Calculated properties

compound  symmetry  system  theory  result
Sc7Cl10  C2/m  -1% biaxial strain in the (001) plane  PBEsol  longest distance from Sc to its first shell of neighbours 2.655 Å; strain normal to the (001) plane 0.684 %
Sc2In2AlGaN6  Pm  +0.5% biaxial strain in the (010) plane  PBE  longest distance from Sc to its first shell of neighbours 2.374 Å; strain normal to the (010) plane -0.257 %
MnNi₂P₂Sc  Pmn2₁, no. 31  under biaxial strain of +3% in the (001) plane  PBEsol  longest distance from Sc to its first shell of neighbours 2.913 Å; strain normal to the (001) plane -1.899 %
NaSc2AuO4  C2/m  -2.4% uniaxial strain along [100]  PBE  longest distance from Sc to its first shell of neighbours 2.202 Å; mean transverse strain 0.803 %
Al₃GaN₆Sc₂  Cm, no. 8  -1% strain applied along the [100] axis  PBEsol  longest distance from Sc to its first shell of neighbours 2.218 Å; mean transverse strain 0.263 %
AlInN₄Sc₂  Pmmm, no. 47  P = 5 GPa  PBEsol  longest distance from Sc to its first shell of neighbours 2.222 Å; change in volume -2.258 %
AlGaO₈Sc₂Si  Cm, no. 8  under biaxial strain of +1% in the (010) plane  PBEsol  longest distance from Sc to its first shell of neighbours 2.074 Å; strain normal to the (010) plane -0.519 %
GaIn₂N₄Sc  Cm, no. 8  P = 5 GPa  PBEsol  longest distance from Sc to its first shell of neighbours 2.112 Å; change in volume -3.116 %
N₃Sc₂Y  C2/m, no. 12  under biaxial strain of +1% in the (100) plane  PBE  longest distance from Sc to its first shell of neighbours 2.345 Å; strain normal to the (100) plane -0.435 %
C₂Rh₆S₂Sc  Pm, no. 6  under biaxial strain of +1% in the (100) plane  PBEsol  longest distance from Sc to its first shell of neighbours 2.535 Å; strain normal to the (100) plane -1.399 %
AlIn₃N₆Sc₂  Pmm2, no. 25  -  PBEsol  longest distance from Sc to its first shell of neighbours 2.282 Å
O₇Sc₃Ta  C222₁, no. 20  -  PBEsol  longest distance from Sc to its first shell of neighbours 2.360 Å